Sn$_4$ZrS$_5$Se$_5$ (P3m1, trigonal) by MS-PBEl => calculated band-gap energy 0.72 eV
ordered CdS$_{0.5}$Te$_{0.5}$ (P3m1, trigonal) by CHGNet 0.3.0 (machine-learned potential) (remark: without LO-TO splitting) => top zone-centre optical mode 222 cm^-1
Nb3Ru4Cu (I4/mmm), -3.6% biaxial strain in the (001) plane, other dimensions held by HSE => calculated band-gap energy 0.00 eV
BeTa intermetallic (Cmcm, orthorhombic), in the BeZr lattice by r²SCAN => ⟨d$_{NN}$⟩ 2.508 Å, ⟨d$_{NN}$⟩ (Ta site, 13-fold coordination) 2.963 Å
Lu$_3$SeP$_2$ (Immm, orthorhombic) by mBEEF => volume per atom 21.1 A^3/atom
Cr3Ge (Pm-3n) by RPA@r2SCAN => ΔH$_f$ -0.14 eV per atom
cesium rubidium zinc sulfide (CsRbZnS) (F$\bar{4}$3m, cubic) by PET-OMat-S (machine-learned potential) => ΔH$_f$ -0.48 eV per atom
Ti$_2$NbV$_2$Fe intermetallic (C2/m, monoclinic) by HSE12s (remark: doubtful: the average over energy may be far from the value at the Fermi level itself, and can even change the other way) => D(E) averaged from about 0.2 eV below to about 0.2 eV above E$_F$ 0.483 states/eV per atom
B2 NiMn, uniaxial ε_[111] = +4.5%, ε$_⊥$ = 0 by LDA => magnetic moment 2.18 μ_B/atom
ZnAg$_2$SiTe$_4$ (I$\bar{4}$2m, tetragonal) by GGA-PBEsol => C44 23.09 GPa, Hill-averaged Poisson ratio 0.351, polycrystalline longitudinal elastic wave velocity v$_l$ 3.516 km/s, speed of sound (shear waves, polycrystal) 1.684 km/s, Debye temperature from elastic constants 183.4 K
Sn$_2$Bi$_2$STe$_4$ (R3m, rhombohedral), in the Ge$_2$Bi$_2$STe$_4$ lattice by rVV10 => lowest optical-branch frequency at the BZ center (negative for an imaginary mode) 27.81 cm^-1
NaLuAs$_2$O$_7$ (C2, monoclinic) by GGA-PBEsol (remark: without LO-TO splitting) => top zone-centre optical mode 885 cm^-1
SrRuTeO$_6$ (P312, trigonal) by GGA-PBEsol => magnetic moment 0.22 μ_B/atom
Ti$_3$S$_2$Se$_4$ (P3m1, trigonal), under biaxial strain of +1% in the (0001) plane, other dimensions fixed by rVV10 => calculated band-gap energy 0.00 eV
strontium magnesium titanium oxide (SrMg$_2$Ti$_2$O$_7$) (Imm2, orthorhombic), P = 4 GPa by r²SCAN => calculated band-gap energy 2.56 eV
hafnium titanium oxide (Hf$_2$Ti$_2$O) (P$\bar{3}$m1, trigonal) by HISS => lowest optical-branch frequency at the BZ center (negative for an imaginary mode) 82.57 cm^-1
Pb$_3$SnSeTe$_3$ (P4/mmm, tetragonal) by r²SCAN => unit cell dimension a 4.533 Å, unit-cell edge length c 12.83 Å, calculated density 7.572 g/cm3, ⟨d$_{NN}$⟩ 3.159 Å, minimum first-shell coordination distance d$_{min}$ of Te 3.176 Å, longest Te–neighbour distance in the first coordination sphere 3.302 Å
Ga$_5$BAs$_6$ (Pmm2, orthorhombic) by WC (remark: doubtful: it includes the strain energy of another functional's geometry) => ΔH$_f$ -0.19 eV per atom
MgGeO$_3$ (R32, rhombohedral) by LDA => isotropic shear modulus μ (Hill approximation) 109.6 GPa, E$_{Hill}$ 277.8 GPa, C11 344.0 GPa, C12 139.1 GPa, C13 111.5 GPa
MgHfRuPt (F-43m) by BEEF-vdW (remark: without LO-TO splitting) => top zone-centre optical mode 292 cm^-1
In$_2$Al$_4$AsSb$_5$ (P3m1, trigonal) by HSE => volume per atom 30.0 A^3/atom
Co8N (Fm-3m), +1.5% shear strain between [001] and [110] by SevenNet-0 (machine-learned potential) => lowest optical-branch frequency at the BZ center (negative for an imaginary mode) 116.2 cm^-1
HfTa2Nb2 (C2/m) by r²SCAN => volume per atom 18.8 A^3/atom
aluminum vanadium oxide (AlVO$_4$) (Fd$\bar{3}$m, cubic) by HSE => calculated lowest direct bandgap 4.643 eV, m$_h$* (harmonic average over directions) 1.351 mₑ, isotropic shear modulus μ (Hill approximation) 62.72 GPa, E$_{Hill}$ 170.9 GPa, Hill-averaged Poisson ratio 0.363
ordered Ba$_2$ZnSb$_{0.5}$As$_{0.5}$Bi (Cm, monoclinic) by HSE => calculated lowest direct bandgap 0.665 eV
cesium potassium lead fluoride (CsKPbF$_6$) (P3m1, trigonal) by SevenNet-0 (machine-learned potential) => volume per atom 19.9 A^3/atom
PdZn3 (Cmcm) by SG4 => volume per atom 13.8 A^3/atom
yttrium nickel silicide (YNi$_2$Si$_2$) (I4/mmm, tetragonal), -1% biaxial strain parallel to (110) by OFR2 => D(E) averaged from about 0.2 eV below to about 0.2 eV above E$_F$ 0.590 states/eV per atom, strain energy per atom 2.421 meV/atom, mean in-plane normal stress in the tension-positive convention -2.437 GPa
VInSbF6 (P3) by r²SCAN => magnetic moment 0.33 μ_B/atom
CaZn2SnSi (I-4m2) by GAM => volume per atom 20.9 A^3/atom
Pt$_2$Pd$_2$Cd intermetallic (Immm, orthorhombic) by PET-OMat-S (machine-learned potential) => isotropic shear modulus μ (Hill approximation) 47.64 GPa, E$_{Hill}$ 130.5 GPa, Hill-averaged Poisson ratio 0.370, polycrystalline longitudinal elastic wave velocity v$_l$ 3.967 km/s, speed of sound (shear waves, polycrystal) 1.804 km/s, Debye temperature from elastic constants 239.1 K
YV$_2$Ga$_2$ intermetallic (I4/mmm, tetragonal), P = 10 GPa by LDA => calculated band-gap energy 0.00 eV